Simulation summary

crystal, space group, case, method, remark, result, expt.
PtGa, P213, -, LDA, -, D(E) averaged from about 0.2 eV below to about 0.2 eV above EF 0.222 states/eV per atom, -
Sr2VO4, -, "film, in (001) orientation,, about 13 Å thick, with Pb for the outermost Sr", r2SCAN, -, D(E) averaged from about 0.2 eV below to about 0.2 eV above EF 0.361 states/eV per atom; spin polarization near EF 97.87 %; max. atomic spin moment ms 0.793 Bohr magnetons, -
L12 VPt3, -, -, LDA (VWN), -, D(E) averaged from about 0.2 eV below to about 0.2 eV above EF 1.152 states/eV per atom; average Fermi velocity 2.537 10⁵ m/s; spin polarization near EF 73.97 %; max. atomic spin moment ms 1.294 Bohr magnetons, "VPt3 (phase not stated): ordered moment = 1 μB (for V, 1.7 K, atomically ordered)"
orthorhombic FeNiB2, "Pmc21, no. 26", "(010) slab, 11.7 Å film", LDA, doubtful, D(E) averaged from about 0.2 eV below to about 0.2 eV above EF 0.615 states/eV per atom, -